DFT results

Ir4Bi4Te3S (space group R3) by PBEsol → IrBiTe–IrBiS mixing energy (P213 endmembers as reference) 42.60 meV per atom